DFT results

## AlBNP in P6̄m2, no. 187, neutral antisite B on the P sublattice (B_P), 48-atom supercell, +1.5% in-plane biaxial strain, (0001)-oriented in the ordered crystal's frame
HSE06 results
theoretical HOMO-LUMO energy gap ΔEHL: 0.611 eV

## montroydite (HgO) in Pnma, N substituting for O, 1 in 16
r2SCAN+D4 results
total magnetization of the cell: 1 μB
maximum atom-resolved spin moment: 0.596 μB

## Rb2KAuO in P4/mmm
PBEsol results
compression modulus: 20 GPa

## phenacite-type germanium(IV) nitride, neutral N self-interstitial (Nᵢ), simulation box of 42 atoms
PBEsol results
greatest distance moved by any host atom: 0.477 Å